Simulation summary

## a-InGaZnO4 (cooling rate 3 K/ps), Ga atom (bonded to 4 O; 3.87 Å from the defect) (the lower in coupling of 2 such) at interstitial H (charge -1; as H on metal; nearest metals Zn at 1.8 Å, In at 1.9 Å, Zn at 2.5 Å, In at 3.4 Å and Zn at 3.5 Å)
r2SCAN results
remark: such values missed their lab check; a learned potential made the glass; usually not the lowest form at this charge; includes a lasting rearrangement of the glass; the sign means little, as η is near 1
⁷¹Ga quadrupolar coupling constant C_Q: -17.2 MHz
η_Q: 0.92

## a-SiO2 (4.1 OH/nm²), reaction Ru(PhEt)(Et-chd) → Ru(PhEt)* + Et-chd (Ru(PhEt)(Et-chd) = (1-ethyl-1,4-cyclohexadiene)(ethylbenzene)ruthenium) at a full inhibitor layer of (dimethylamino)trimethylsilane (bound by SiMe3(NMe2) + H* → SiC3H9* + C2H7N; 2.8 per nm²), A = 1.45 nm², P = 10 Pa
transition-state theory on ωB97M-V//r2SCAN+rVV10 results
remark: not checked against measurements; a higher saddle may lie on the way; crowded by its periodic images; from a constrained structure, not a true saddle; one patch of a glass that a learned potential made; other bonds change too; the constraint may raise the top; the slab has a lower form; the top is only rough; with estimated vibrations
log10(net TOF / s⁻¹) at 150 °C, without competing reactions: -38.1
log10(net TOF / s⁻¹) at 250 °C, without competing reactions: -31.2
log10(net TOF / s⁻¹) at 350 °C, without competing reactions: -26.5